r²SCAN on HSE06 geometries run on HfO2 (hafnium oxide) (#29), N-on-O substitution neighboring a Sc-on-Hf substitution (N_O–Sc_Hf), charge +3, spin 1/2, on the O site with 3 Hf at a mean 2.10 Å, about C1 symmetry, nucleus: O with 1 N at 1.34 Å, 1 Sc at 2.14 Å and 2 Hf at 2.36 to 2.81 Å, 1.34 Å from the atom with the most spin (remark: the electron may be partly the host's own; in a test radical the isotropic part was over 25% off the all-electron value) finished: isotropic ¹⁷O hyperfine coupling a = -28.7 MHz, axial ¹⁷O hyperfine coupling b (A∥ = a + 2b) = -34.5 MHz
HSE06 run on α-alumina, Pt-on-Al substitution (Pt_Al), charge 0, spin 1/2, about C1 symmetry, nucleus: O with 3 Al at 1.86 to 2.04 Å and 1 Pt at 2.03 Å, 2.03 Å from the atom with the most spin finished: isotropic ¹⁷O hyperfine coupling a = -16.6 MHz, axial ¹⁷O hyperfine coupling b (A∥ = a + 2b) = -4.01 MHz, quadrupole coupling eQVzz/h of ¹⁷O = -4.37 MHz, field-gradient asymmetry η = 0.79, net spin on the atom (in its Voronoi cell) = 0.018 electrons, net s spin on the atom (in its PAW sphere) = 0.002 electrons
DD-PBE0 on HSE06 geometries run on m-zirconia, Hf-on-Zr substitution neighboring a Ti-on-Zr substitution (Hf_Zr–Ti_Zr), charge -1, spin 1/2, about C1 symmetry, nucleus: O with 3 Zr at 2.14 to 2.25 Å and 1 Ti at 2.20 Å, 2.2 Å from the atom with the most spin finished: isotropic ¹⁷O hyperfine coupling a = 2.20 MHz, axial ¹⁷O hyperfine coupling b (A∥ = a + 2b) = -1.44 MHz, quadrupole coupling eQVzz/h of ¹⁷O = -0.57 MHz, net spin on the atom (in its Voronoi cell) = 0.010 electrons
r²SCAN on HSE06 geometries run on β-Ga2O3 (C2/m), Fe on Ga's site next to Zn on Ga's site, charge +2, spin 3, on the Ga site with 4 O at a mean 1.84 Å and the Ga site with 6 O at a mean 2.00 Å, about C1 symmetry, nucleus: O with 3 Ga at 1.86 to 2.02 Å, 6.53 Å from the atom with the most spin (remark: the ground state is unsure; in a test radical the isotropic part was over 25% off the all-electron value) finished: isotropic ¹⁷O hyperfine coupling a = -9.50 MHz, axial ¹⁷O hyperfine coupling b (A∥ = a + 2b) = -6.82 MHz